(010)-oriented orthorhombic Hg2MgSe3 surface (space group Imm2, orthorhombic), 12.9 Å thick
functional: GW (G₀W₀@r2SCAN)
calculated band-gap energy: 2.0 eV

Nb2B3 (space group Cmcm), (001) surface, 7.8 Å film
functional: HSE12s
calculated band-gap energy: 0.0 eV

(100)-oriented orthorhombic GaIn4As2Sb3 surface (space group Imm2, orthorhombic), 4.4 Å thick
functional: DFT-HSE06
calculated band-gap energy: 1.5 eV

(100)-oriented tetragonal ordered Hg0.8Zn0.2S surface (space group I-4m2, tetragonal), 6.1 Å thick
functional: HSE12
calculated band-gap energy: 2.2 eV

tetragonal Ga5Hf2 (space group P4/mbm, tetragonal)
functional: DFT (LDA)
calculated band-gap energy: 0.0 eV

monoclinic Ta2La5O12 (space group C2/m, monoclinic)
functional: BEEF-vdW
calculated band-gap energy: 0.0 eV

tetragonal BiSrSe2F (space group P4/nmm, tetragonal)
functional: rVV10
calculated band-gap energy: 0.7 eV

(110)-oriented tetragonal ordered Mg0.2Zn0.8Rh surface (space group P4/mmm, tetragonal), 4.2 Å thick
functional: DFT-HSE06
calculated band-gap energy: 0.0 eV